First-principles data

Ag15AuSn8Te16Se8 (P1); r2SCAN+rVV10; volume 31 Å³/atom
ZrVIr (Amm2); r²SCAN; density 11.18 g/cm³; energy above competing phases 77 meV/atom; cohesive energy 6.50 eV/atom; states at Fermi level 0.59 per eV per atom
Cu2MgSnTe4 (I-42m); DD-r2SCANH with spin-orbit coupling; calculated band gap 0.7 eV
MnFe6Co5 (Cmmm), chlorine in an interstitial position; r²SCAN (remark: with the framework broken); binding energy of one added Cl atom -4.70 eV
K3NbS4 (Pnma); r2SCAN+rVV10; depth of the self-trapped hole's level 0.78 eV; hole self-trapping energy 0.168 eV
Lu7Y8VO16(O2)8 (Cm); HSE; calculated band gap 4.2 eV
Hf4PdAg (P4/mmm); r2SCAN, for its lowest face; surface energy 1.48 J/m²; work function 3.83 eV
HfSe2S (P21/m); an optimally tuned hybrid (PBE-based, with a spin-orbit correction); calculated excess of the least direct gap over the band gap, by the optimally tuned hybrid 0.22 eV
TlBSe3 (Cc); r2SCAN+rVV10; density 6.25 g/cm³; energy above competing phases -2 meV/atom; cohesive energy 3.64 eV/atom
Ba3Ge2Se7 (P21/c); r2SCAN+rVV10; magnetic moment 0.0 μB/atom
AlAsO3 (R-3); r²SCAN; formation energy -2.3 eV/atom
Th2CI3 (C2/m); r2SCAN+D4; density 7.01 g/cm³; energy above competing phases -25 meV/atom; states at Fermi level 0.19 per eV per atom